DFT results

[LDA (VWN)] Au1 Pd3 (space group No. 139), under biaxial strain of -2.25% in the (100) plane: calculated band gap = 0.00 eV
[HSE12s] Zr2AgAl (space group I4/mmm), on the lattice of Zr2ZnAl: calculated band gap = 0.00 eV
[M05-2X] Ga1 H1 P1 Rb1 (space group No. 186): calculated band gap = 4.73 eV
[hybrid DFT (HSE06)] As4 Ni3 Pd1 Zn4 (space group No. 215): calculated band gap = 0.00 eV
[PBEsol+D3(BJ)] Cd1 Rb1 Sb1 (space group No. 194): calculated band gap = 0.27 eV
[hybrid DFT (HSE06)] Al1 Fe1 O2 Sc6 (space group No. 225): calculated band gap = 0.00 eV
[rVV10] As1 Cl1 Se1 (space group No. 11): calculated band gap = 0.95 eV
[DFT (r2SCAN)] As3 Ga3 In1 Sb1 (space group No. 6): calculated band gap = 0.00 eV
[DFT (r2SCAN)] SiO2 (space group I4/m): calculated band gap = 7.39 eV; vs lab value: SiO2 (phase not stated): band gap = 8.8 eV
[HSEsol+SOC] Ti3InC (space group Cmmm): calculated band gap = 0.00 eV
[DFT-LDA] Cd1 Ni1 O1 S1 (space group No. 129): calculated band gap = 0.00 eV
[HISS] Nb1 Ru1 Si1 (space group No. 107): calculated band gap = 0.00 eV; vs lab value: Nb1 Ru1 Si1 (TiFeSi type, oI36, Ima2): band gap = 0 eV (a metal, no gap)